Q: What does r²SCAN+rVV10 give for Cs$_{3}$SrMg$_{2}$Cl$_{9}$ in #164?
A: The cell volume per atom is 28.4 Å³/atom.

Task: estimate the r2SCAN meta-GGA result for La$_{8}$Sn$_{5}$P in #82.
Answer: closest La–P contact distance 3.07 angstrom and closest La–Sn contact distance 3.23 angstrom

Q: What does r2SCAN meta-GGA give for Sc$_{2}$NiAl$_{4}$Ge$_{2}$ in #139?
A: The ΔH$_{f}$ is -0.62 eV atom⁻¹.

Q: What does r²SCAN+rVV10 shifted to the HSE06 gap give for MnFeTe$_{2}$ in #115?
A: The static index of refraction (electronic only) is 2.96, the electronic dielectric constant is 8.75, the index of refraction n for 589 nm light is 3.71, the zero-frequency electronic birefringence Δn(0) is 0.416, the birefringence value (Δn) at λ = 589 nm is 1.325 and the E$_{onset}$ (direct absorption, α = 1/μm) is 2.02 eV.

Q: What does r²SCAN+rVV10 shifted to the HSE06 gap give for Cs$_{2}$CeAc$_{2}$S$_{6}$ in #12?
A: The static index of refraction (electronic only) is 2.08, the electronic dielectric constant is 4.33, the index of refraction n for 589 nm light is 2.22, the zero-frequency electronic birefringence Δn(0) is 0.149, the birefringence value (Δn) at λ = 589 nm is 0.220 and the E$_{onset}$ (direct absorption, α = 1/μm) is 2.70 eV.

Task: estimate the r2SCAN meta-GGA result for Sc3BiAsO in P21/m.
Answer: reflectance at a wavelength of 450 nm 39 %, reflectance at a wavelength of 550 nm 39 %, reflectance at a wavelength of 633 nm 37 % and reflectance at a wavelength of 650 nm 37 %

Task: estimate the r2SCAN meta-GGA result for Y$_{2}$Fe$_{2}$Al in #127.
Answer: plasma frequency 3.61 eV, root mean square (RMS) electron velocity on the Fermi surface 4.02 ×10⁵ m/s, ρ·λ 16.8 ×10⁻¹⁶ Ω m², minimum plasma energy ħω_p 3.39 eV, ω$_{p}$,max 4.01 eV and product of bulk resistivity and mean free path (ρ$_{0λ}$) along the optimal axis 13.5 ×10⁻¹⁶ Ω m²

Q: What does r²SCAN+rVV10 give for AgPb$_{2}$NpS$_{5}$ in #36?
A: The 5f orbital population per Np atom (occupied states) is 3.9, the normalized first moment of the occupied Np 5f projected density of states about the VBM is -1.11 eV, the 3p orbital population per S atom (occupied states) is 4.5 and the normalized first moment of the occupied S 3p projected density of states about the VBM is -2.37 eV.

Q: What does r²SCAN shifted to the HSE06 gap give for Ba$_{6}$SnGe$_{2}$ in #71?
A: The calculated blueshift of the absorption onset from the bandgap is 0.25 eV, the E$_{onset}$ (direct absorption, α = 10/μm) is 0.95 eV, the direct contribution to the absorption coefficient at 589 nm is 48 per μm and the ideal solar cell efficiency η (thickness L = 0.5 μm, direct absorption) is 11.7 %.

Q: What does r2SCAN meta-GGA give for MnCoB$_{2}$ in #38?
A: The plasma frequency is 4.77 eV, the root mean square (RMS) electron velocity on the Fermi surface is 4.27 ×10⁵ m/s, the ρ·λ is 10.2 ×10⁻¹⁶ Ω m², the minimum plasma energy ħω_p is 4.13 eV, the ω$_{p}$,max is 5.46 eV and the product of bulk resistivity and mean free path (ρ$_{0λ}$) along the optimal axis is 7.18 ×10⁻¹⁶ Ω m².

Task: estimate the r²SCAN+rVV10 result for La$_{3}$SbAsN in #11.
Answer: energy above the convex hull 114 meV per atom, atomization energy per atom 5.46 eV atom⁻¹, density 5.55 g/cm^3 and formation energy E$_{f}$ calculated with spin–orbit coupling (SOC) -1.573 eV atom⁻¹

Task: estimate the r²SCAN+rVV10 result for BiNb3Te3 in P63/m.
Answer: spectral position of the reflectivity minimum 450 nm and reflectance at the local minimum of the reflection spectrum 39 %

Q: What does r²SCAN+rVV10 give for BiInSn$_{2}$S$_{5}$ in #36?
A: The rate of change of the band gap with pressure is -68.6 meV/GPa, the calculated dE_g/d ln V is 1.67 eV and the modulus of hydrostatic compression is 24.4 GPa.

Task: estimate the r2SCAN meta-GGA result for Sr$_{2}$CuZn$_{3}$Ge$_{4}$ in #115.
Answer: C$_{11}$ 112 GPa, C$_{12}$ 39.8 GPa, C$_{13}$ 49.8 GPa, C$_{33}$ 113 GPa, C$_{44}$ 29.1 GPa and C$_{66}$ 38.7 GPa

Q: What does r²SCAN+U+rVV10 give for V$_{3}$ICl$_{7}$ in #156?
A: The density is 3.19 g/cm^3.

Q: What does r2SCAN meta-GGA give for Sc3HfNi8 in R3m?
A: The reflectance at a wavelength of 450 nm is 56 %, the reflectance at a wavelength of 550 nm is 63 %, the reflectance at a wavelength of 633 nm is 73 % and the reflectance at a wavelength of 650 nm is 75 %.

Task: estimate the r2SCAN meta-GGA result for Pd14PtTe in Amm2.
Answer: density of electronic states at ε$_{F}$ 1.32 per eV per atom

Q: What does r2SCAN meta-GGA give for CuZnGa in #62?
A: The interband contribution to ε$_{2}$ at 0.5 eV is 66, the interband contribution to ε$_{2}$ at 0.75 eV is 45, the interband contribution to ε$_{2}$ at 1 eV is 36, the interband contribution to ε$_{2}$ at 1.25 eV is 24, the interband contribution to ε$_{2}$ at 1.5 eV is 22 and the interband contribution to ε$_{2}$ at 2 eV is 17.

Task: estimate the r2SCAN meta-GGA result for Pd5BiTe in P4/mmm.
Answer: 5s orbital population per Te atom (occupied states) 1.7, normalized first moment of the occupied Te 5s projected density of states about E$_{F}$ -12.97 eV, 5p orbital population per Te atom (occupied states) 4.0 and normalized first moment of the occupied Te 5p projected density of states about E$_{F}$ -5.16 eV

Q: What does r2SCAN meta-GGA give for La$_{4}$PN$_{2}$ in #63?
A: The density of electronic states at ε$_{F}$ is 0.48 per eV per atom.

Task: estimate the r2SCAN meta-GGA result for Sc$_{3}$As$_{2}$Se in #71.
Answer: plasma frequency 3.99 eV, root mean square (RMS) electron velocity on the Fermi surface 6.40 ×10⁵ m/s, ρ·λ 20.4 ×10⁻¹⁶ Ω m², minimum plasma energy ħω_p 3.69 eV, ω$_{p}$,max 4.28 eV and product of bulk resistivity and mean free path (ρ$_{0λ}$) along the optimal axis 18.6 ×10⁻¹⁶ Ω m²

Task: estimate the r²SCAN+rVV10 result for ordered Ba$_{0.75}$Sr$_{0.25}$Cu in #156.
Answer: cell volume per atom 33.7 Å³/atom

Q: What does r2SCAN meta-GGA give for Hf$_{4}$AuPN$_{2}$ in #187?
A: The interband contribution to ε$_{2}$ at 3 eV is 11 and the interband contribution to ε$_{2}$ at 5 eV is 5.5.

Q: What does r2SCAN meta-GGA give for La$_{2}$Rh$_{5}$Sb$_{2}$ in #123?
A: The interband contribution to ε$_{2}$ at 3 eV is 11 and the interband contribution to ε$_{2}$ at 5 eV is 8.8.

Task: estimate the r2SCAN meta-GGA result for ScHf$_{2}$Pt$_{9}$ in #123.
Answer: average Sc Bader charge 1.73 e, average Hf Bader charge 2.00 e and average Pt Bader charge -0.64 e

Q: What does r²SCAN shifted to the HSE06 gap give for CaLu2O4 in Fd-3m?
A: The static index of refraction (electronic only) is 1.86, the electronic dielectric constant is 3.45, the index of refraction n for 589 nm light is 1.89, the Abbe number (ν$_{d}$) is 44, the E$_{onset}$ (direct absorption, α = 1/μm) is 5.54 eV and the calculated blueshift of the absorption onset from the bandgap is 0.10 eV.

Task: estimate the r²SCAN+rVV10 result for C$_{13}$H$_{13}$Cl$_{3}$N$_{2}$OPt in #2.
Answer: energy above the convex hull 231 meV per atom, atomization energy per atom 4.83 eV atom⁻¹, density 2.36 g/cm^3 and formation energy E$_{f}$ calculated with spin–orbit coupling (SOC) -0.193 eV atom⁻¹

Task: estimate the r²SCAN+U result for CuZn2WO6 in P21/c.
Answer: average on-site plus induced spin moment μ$_{s}$ per Cu 1 μ_B

Q: What does r²SCAN+U give for SrCa7Mn7TiO23 in P1 (remark: metallic, and in good metals electrons carry most of the heat)?
A: The B/G is 1.99, the longitudinal acoustic velocity is 7.90 km/s, the S-wave velocity V$_{S}$ is 4.33 km/s, the mean sound speed is 4.83 km/s, the T$_{D}$ is 647 K and the glass limit of κ$_{lat}$ is 1.9 W/m-K.

Q: What does r2SCAN meta-GGA give for La2Rh2Ge in C2/c?
A: The volume-normalized absorption cross section of a small nanosphere in water (400–700 nm) is 13 μm²/μm³ and the volume-normalized absorption cross section of a small nanosphere in water (700–1350 nm) is 4.8 μm²/μm³.

Task: estimate the r2SCAN meta-GGA result for GdYO$_{2}$(OH)$_{2}$ in #6.
Answer: valence-band separation E$_{v1}$ − E$_{v2}$ within the VBM spin channel 0.28 eV

Q: What does r2SCAN meta-GGA give for MnCo$_{3}$Ga$_{4}$ in #123?
A: The 3d orbital population per Mn atom (occupied states) is 5.8, the normalized first moment of the occupied Mn 3d projected density of states about E$_{F}$ is -2.54 eV, the 3d orbital population per Co atom (occupied states) is 8.0, the normalized first moment of the occupied Co 3d projected density of states about E$_{F}$ is -1.84 eV, the 4s orbital population per Ga atom (occupied states) is 1.1 and the normalized first moment of the occupied Ga 4s projected density of states about E$_{F}$ is -7.74 eV.